iron(II) perrhenate (FeRe$_{2}$O$_{8}$) (P2$_{1}$) / r²SCAN+U / ρ: 4.91 g/cm^3 / decomposition energy (negative if stable): 11 meV per atom